First-principles data

Task: estimate the G0W0 with spin-orbit coupling result for pyrite-type magnesium ditelluride.
Answer: calculated bandgap energy 2.08 eV

Q: What does r2SCAN+rVV10 give for Zr15Ag2Hg2Sb (R-3c)?
A: The calculated bandgap energy is 0.00 eV.

Task: estimate the evGW0 result for TlInP2 (I-42d).
Answer: calculated bandgap energy 0.33 eV

Task: estimate the r2SCAN result for NaNd3SiS7 (P63) (remark: 4f levels left out).
Answer: calculated bandgap energy 2.31 eV